Q: What does r2SCAN give for the substitutional-interstitial Ta-C pair (Ta on the Cu site) in Cu (Fm-3m) (supercell with 108 lattice sites) (remark: not checked against measurements)?
A: The binding energy (of the most stable configuration found, positive if they attract) is 0.912 eV.

Q: What does PBEsol on rescaled r2SCAN geometries give for the N-S pair, with N interstitial and S substituting off-center for Al, in Al (Fm-3m) (supercell of 108 sites, d(N–S) = 3.40 Å, no host neighbors in common, CN(N–Al) = 4, CN(S–Al) = 3) (remark: not checked against measurements; takes r2SCAN's k-mesh correction, which is too large for this functional; may include binding to the vacancy beside S)?
A: The binding energy (positive if they attract) is -0.446 eV.

Task: estimate the r2SCAN+rVV10 result for single Bi adatom on a free-standing h-BN monolayer containing a single B vacancy (remark: this method missed its lab check).
Answer: binding energy (at its deepest site, against the free atom, positive if bound) 7.15 eV, energy relative to bulk Bi (at its deepest site) -4.61 eV and energy relative to an adatom on the pristine sheet (at its deepest site) -6.98 eV

Q: What does RPBE on r2SCAN+rVV10 geometries give for an Ca adatom on free-standing bicrystalline graphene with a pentagon-heptagon tilt boundary, θ = 21.8° (remark: the same calculation in r2SCAN+rVV10 missed its lab check)?
A: The binding energy (at its deepest site, against the free atom, positive if bound) is 1.14 eV, the energy relative to the free atom (at the transition state for passing through) is 7.92 eV, the energy relative to an adatom on the pristine sheet (at its deepest site) is -0.78 eV and the energy relative to an adatom on the pristine sheet (at the transition state for passing through) is 8.27 eV.